Simulation summary

[DFT (PBEsol)] rhombohedral SnInPd [R3m, #160]: enthalpy of formation = -0.24 eV per atom
[DFT (PBEsol)] tetragonal Al5CoMn4 [P4/mmm, #123]: enthalpy of formation = -0.32 eV per atom
[MACE-MPA-0 (machine-learned potential)] monoclinic K2CAs2 [C2/m, #12]: enthalpy of formation = 0.01 eV per atom
[DFT (r2SCAN)] cubic VBaSe3 [Pm-3m, #221]: enthalpy of formation = -1.31 eV per atom
[DFT (r2SCAN)] Nb3CAs [Cmcm]: enthalpy of formation = -0.70 eV per atom
[hybrid DFT (HSE06)] triclinic CoCuCl3I [P1, #1] (remark: doubtful: it includes the strain energy of another functional's geometry): enthalpy of formation = -0.77 eV per atom
[AM05] tetragonal Ga2AuRh4Fe [P4/mmm, #123] (remark: doubtful: it includes the strain energy of another functional's geometry): enthalpy of formation = -0.32 eV per atom
[r²SCAN+D3(BJ)] SnSiSSe3 [P21/m]: enthalpy of formation = -0.44 eV per atom
[DFT (r2SCAN)] tetragonal Sn3Cu3Ag [I4mm, #107] (remark: doubtful: it includes the strain energy of another functional's geometry): enthalpy of formation = 0.17 eV per atom
[DFT (r2SCAN)] trigonal Cd2Pd4Mg3 [P-3m1, #164]: enthalpy of formation = -0.54 eV per atom
[DFT (r2SCAN)] In2B2Al3Sb7 [R3m]: enthalpy of formation = 0.10 eV per atom
[PET-OMAD-S (machine-learned potential)] BaPb2 [P-3m1]: enthalpy of formation = -0.47 eV per atom